First-principles data

[DFT-r2SCAN] tetragonal Ni₅Te₄ (I4/m, #87): B0 = 73 GPa
[r²SCAN+rVV10] rhombohedral ScSiSe₃ (R-3, #148): B0 = 32 GPa